Simulation summary

RPBE + harmonic transition-state theory on rescaled rev-vdW-DF2 geometries and vibrations predicts that H diffusion toward the bulk at the Si/Ti-terminated (131) face of TiSi2 in the C54 phase (axes a < b < c, 1.4 H atoms/nm², from its most stable site up to 2.15 Å deep to that 2.15 to 4.3 Å deep, no tunneling) (remark: not checked against measurements) has a decadic logarithm of the 200 °C rate coefficient in s⁻¹ of 9.8, a decadic logarithm of the 300 °C rate coefficient in s⁻¹ of 10.4 and a decadic logarithm of the 400 °C rate coefficient in s⁻¹ of 10.9.
BEEF-vdW + harmonic transition-state theory on rescaled rev-vdW-DF2 geometries and vibrations gives diffusion of subsurface O toward the Ru(10-10) surface (subsurface (up to 2.15 Å deep) → surface, most stable site of each, for the weakest-bound O at 14.4 atoms/nm² (10/cell), others still adsorbed) (remark: not checked against measurements) a decadic logarithm of the 200 °C rate coefficient in s⁻¹ of 6.4, a decadic logarithm of the 300 °C rate coefficient in s⁻¹ of 7.6 and a decadic logarithm of the 400 °C rate coefficient in s⁻¹ of 8.5.
RPBE + harmonic transition-state theory on rescaled rev-vdW-DF2 geometries and vibrations gives outward hopping of F at the Si termination of IrSi(011) (in the b < a < c setting, the least strongly adsorbed atom of 5.1 F atoms/nm² (4 atoms/cell), the others still on the surface, from the most stable site 2.15 to 4.3 Å below the surface to the most stable site in the top 2.15 Å) (remark: not checked against measurements; a whole plane shifted sideways, so it may depend on the slab's size) a decadic logarithm of the 200 °C rate coefficient in s⁻¹ of 6.3, a decadic logarithm of the 300 °C rate coefficient in s⁻¹ of 7.5 and a decadic logarithm of the 400 °C rate coefficient in s⁻¹ of 8.3.
RPBE + harmonic transition-state theory on rescaled rev-vdW-DF2 geometries and vibrations predicts that migration of the H atom deeper into ZrSi2 at its Si-terminated (021) surface (axes c < a < b, the most weakly bound atom of an adsorbed layer of 9.8 H atoms/nm² (6 per cell), with the others left on the surface, from its most stable site on the surface to that up to 2.58 Å deep, no tunneling) (remark: not checked against measurements) has a decadic logarithm of the 200 °C rate coefficient in s⁻¹ of 0.9, a decadic logarithm of the 300 °C rate coefficient in s⁻¹ of 3.0 and a decadic logarithm of the 400 °C rate coefficient in s⁻¹ of 4.5.